Task: estimate the r²SCAN result for magnesium telluride [#136].
Answer: lowest photon energy hν with α ≥ 10 μm⁻¹ 3.888 eV, R(589 nm) 16.84 %, refractive index n (λ = 589 nm) 2.392, extinction coefficient at 589 nm 0.000, refractive index n (λ = 193 nm) 1.775 and extinction coefficient at 193 nm 2.229

Task: estimate the TASK result for Sb2TeO6 [#68].
Answer: lowest photon energy hν with α ≥ 10 μm⁻¹ 2.924 eV, R(589 nm) 17.66 %, refractive index n (λ = 589 nm) 2.450, extinction coefficient at 589 nm 0.000, refractive index n (λ = 193 nm) 2.650 and extinction coefficient at 193 nm 1.468

Task: estimate the r²SCAN result for strontium magnesium molybdate [#2].
Answer: lowest photon energy hν with α ≥ 10 μm⁻¹ 3.205 eV, R(589 nm) 17.80 %, refractive index n (λ = 589 nm) 2.460, extinction coefficient at 589 nm 0.000, refractive index n (λ = 193 nm) 1.639 and extinction coefficient at 193 nm 0.071

Task: estimate the r²SCAN result for Cu2ZnSnS4 [Pmn21] (at 4 GPa).
Answer: lowest photon energy hν with α ≥ 10 μm⁻¹ 2.096 eV, R(589 nm) 26.29 %, refractive index n (λ = 589 nm) 3.022, extinction coefficient at 589 nm 0.474, refractive index n (λ = 193 nm) 2.450 and extinction coefficient at 193 nm 1.655
Experiment gives Cu2ZnSnS4 (I-4) at ambient pressure a refractive index of 1.912 (at 193.7 nm, 300 K, spectroscopic ellipsometry).

Q: What does evGW0@r2SCAN give for NiAs-type barium monoxide?
A: The lowest photon energy hν with α ≥ 10 μm⁻¹ is 5.106 eV, the R(589 nm) is 11.41 %, the refractive index n (λ = 589 nm) is 2.020, the extinction coefficient at 589 nm is 0.000, the refractive index n (λ = 193 nm) is 2.356 and the extinction coefficient at 193 nm is 0.902.
Experimentally, BaO (rock-salt, Fm-3m) has a refractive index of 1.98 (at 589 nm).

Task: estimate the GGA-PBEsol result for V2SnO6 [#15] (lattice parameters set to SnNb2O6 values).
Answer: lowest photon energy hν with α ≥ 10 μm⁻¹ 1.411 eV, R(589 nm) 28.33 %, refractive index n (λ = 589 nm) 3.107, extinction coefficient at 589 nm 0.689, refractive index n (λ = 193 nm) 1.868 and extinction coefficient at 193 nm 1.768

Task: estimate the HSE06+D3(BJ) result for LaInS3 [Cmc21].
Answer: lowest photon energy hν with α ≥ 10 μm⁻¹ 3.768 eV, R(589 nm) 17.64 %, refractive index n (λ = 589 nm) 2.448, extinction coefficient at 589 nm 0.000, refractive index n (λ = 193 nm) 2.119 and extinction coefficient at 193 nm 1.647

Q: What does GGA-PBEsol give for B-type yttrium(III) oxide?
A: The lowest photon energy hν with α ≥ 10 μm⁻¹ is 4.898 eV, the R(589 nm) is 13.89 %, the refractive index n (λ = 589 nm) is 2.188, the extinction coefficient at 589 nm is 0.000, the refractive index n (λ = 193 nm) is 2.809 and the extinction coefficient at 193 nm is 1.003.
As measured, it has a refractive index of 1.97 (B-type, at 589 nm, only one index listed).

Q: What does TASK give for BaZrF6 [Fm-3m] (-2.25% biaxial strain in the (110) plane)?
A: The lowest photon energy hν with α ≥ 10 μm⁻¹ is 9.202 eV, the R(589 nm) is 1.924 %, the refractive index n (λ = 589 nm) is 1.322, the extinction coefficient at 589 nm is 0.000, the refractive index n (λ = 193 nm) is 1.395 and the extinction coefficient at 193 nm is 0.000.

Task: estimate the HLE17 result for Cs3TlF6 [I4/mmm].
Answer: lowest photon energy hν with α ≥ 10 μm⁻¹ 5.230 eV, R(589 nm) 3.703 %, refractive index n (λ = 589 nm) 1.477, extinction coefficient at 589 nm 0.000, refractive index n (λ = 193 nm) 1.627 and extinction coefficient at 193 nm 0.407

Task: estimate the TM result for MgPbSrH6 [#156].
Answer: lowest photon energy hν with α ≥ 10 μm⁻¹ 3.009 eV, R(589 nm) 24.84 %, refractive index n (λ = 589 nm) 2.988, extinction coefficient at 589 nm 0.000, refractive index n (λ = 193 nm) 1.536 and extinction coefficient at 193 nm 1.703

Task: estimate the r²SCAN result for BaBi2Ta2O9 [I4/mmm].
Answer: lowest photon energy hν with α ≥ 10 μm⁻¹ 3.988 eV, R(589 nm) 18.01 %, refractive index n (λ = 589 nm) 2.475, extinction coefficient at 589 nm 0.000, refractive index n (λ = 193 nm) 2.220 and extinction coefficient at 193 nm 1.724